We ran r2SCAN meta-GGA on Nb6TiZr2 [Fmmm, no. 69] and found that its average bond length from Zr to its 14 closest atoms is 3.142 Å. When Nb6Ti2Zr [Fmmm, no. 69] is calculated with r2SCAN meta-GGA, the average bond length from Zr to its 14 closest atoms is 3.107 Å.